Simulation summary

compound; system; method; remark; Ga 2p3/2 core ionization energy (relative to the vacuum level of the surface with no adsorbate, calibrated using one experimental peak) [eV]
hydroxylated β-Ga2O3(010) (5.8 terminal OH/nm², 5.8 bridging OH/nm²); "Ga atom (in CH4GaO; bonded to O and C, and to 2 O of the surface) of the adsorbed product of the step O-GaMe2* + H2O → O-GaMe(OH)* + CH4 (earlier: GaMe3 binds at O-H and loses Me as CH4), 0.73 nm⁻² coverage"; PBEsol ΔSCF on r²SCAN+rVV10 geometries; "its lab check passed, but had no case like this; its calibration, in a metal, may not carry over; the product may have lower forms"; 1122.76